DFT results

1. one Li atom on a perfect, vacancy-free 1T-SnS$_{2}$ ML sheet (freestanding), adatom at its binding site: r2SCAN+rVV10 (remark: the spin state depends on the k-mesh) Hirshfeld moment of Li 0.01 μB, net spin moment 1 μB
2. one Li adatom on free-standing monolayer 1H-MoS$_{2}$ with a 21.8° pentagon-heptagon tilt boundary containing S-S bonds, adatom at its binding site: r2SCAN+rVV10 (remark: the spin state depends on the k-mesh) Hirshfeld moment of Li 0.00 μB, net spin moment 3 μB
3. free-standing defect-free graphene with one Li adatom, at 6% biaxial tensile strain, adatom at its binding site: r2SCAN+rVV10 (remark: the spin state depends on the k-mesh) Hirshfeld moment of Li 0.00 μB, net spin moment 0 μB